TiAlN2 (I41/amd), Ar trapped at a vacancy of N, Ar next to 3 Al and 3 Ti and 10 N by r2SCAN => shortest Ar-Al distance 2.32 Å, shortest Ar-Ti distance 2.33 Å, shortest Ar-N distance 2.76 Å, distance of Ar from the nearest ideal N site (a vacated one) 0.04 Å